formula; symmetry; functional; ρ [g cm⁻³]; energy above the convex hull of competing phases [meV per atom]; E_coh per atom [eV atom⁻¹]
Lu2NbO5(OH); P21/c; DFT-r2SCAN; 7.81; 39; 6.60